r²SCAN gives HoPt3 (Pm-3m) an orbital-resolved DOS at EF for Ho 5d (eV⁻¹ per Ho atom) of 0.25 and an orbital-resolved DOS at EF for Pt 5d (eV⁻¹ per Pt atom) of 0.76.
r²SCAN predicts that intermetallic Zr2Ni9Zn (P4/mmm, #123) has an orbital-resolved DOS at EF for Zr 4d (eV⁻¹ per Zr atom) of 0.22, an orbital-resolved DOS at EF for Ni 3d (eV⁻¹ per Ni atom) of 0.40 and an orbital-resolved DOS at EF for Zn 3d (eV⁻¹ per Zn atom) of 0.014.
r²SCAN predicts that intermetallic Pt3In8Ga (Pm-3m, #221) has an orbital-resolved DOS at EF for Pt 5d (eV⁻¹ per Pt atom) of 0.17, an orbital-resolved DOS at EF for In 5s (eV⁻¹ per In atom) of 0.083, an orbital-resolved DOS at EF for In 5p (eV⁻¹ per In atom) of 0.29, an orbital-resolved DOS at EF for Ga 4s (eV⁻¹ per Ga atom) of 0.032 and an orbital-resolved DOS at EF for Ga 4p (eV⁻¹ per Ga atom) of 0.33.
r²SCAN predicts that Ca3AuGe3 (C2/m) has an orbital-resolved DOS at EF for Ca 3d (eV⁻¹ per Ca atom) of 0.18, an orbital-resolved DOS at EF for Au 5d (eV⁻¹ per Au atom) of 0.083, an orbital-resolved DOS at EF for Ge 4s (eV⁻¹ per Ge atom) of 0.011 and an orbital-resolved DOS at EF for Ge 4p (eV⁻¹ per Ge atom) of 0.27.
r²SCAN predicts that intermetallic Y3Ni4Cu2 (C2/m, #12) has an orbital-resolved DOS at EF for Y 4d (eV⁻¹ per Y atom) of 0.74, an orbital-resolved DOS at EF for Ni 3d (eV⁻¹ per Ni atom) of 0.38 and an orbital-resolved DOS at EF for Cu 3d (eV⁻¹ per Cu atom) of 0.12.
r²SCAN gives La2Zn5Al3 (Ibam) an orbital-resolved DOS at EF for La 5d (eV⁻¹ per La atom) of 0.70, an orbital-resolved DOS at EF for La 4f (eV⁻¹ per La atom) of 0.071, an orbital-resolved DOS at EF for Zn 3d (eV⁻¹ per Zn atom) of 0.010 and an orbital-resolved DOS at EF for Al 3p (eV⁻¹ per Al atom) of 0.29.
r²SCAN predicts that Hf4FeNiP2 (Pm) has an orbital-resolved DOS at EF for Hf 5d (eV⁻¹ per Hf atom) of 0.62, an orbital-resolved DOS at EF for Fe 3d (eV⁻¹ per Fe atom) of 0.76, an orbital-resolved DOS at EF for Ni 3d (eV⁻¹ per Ni atom) of 0.41 and an orbital-resolved DOS at EF for P 3p (eV⁻¹ per P atom) of 0.081.
r²SCAN predicts that Y7Rh2Se2 (yttrium rhodium selenide) (Imm2, #44) has an orbital-resolved DOS at EF for Y 4d (eV⁻¹ per Y atom) of 0.69, an orbital-resolved DOS at EF for Rh 4d (eV⁻¹ per Rh atom) of 0.21 and an orbital-resolved DOS at EF for Se 4p (eV⁻¹ per Se atom) of 0.031.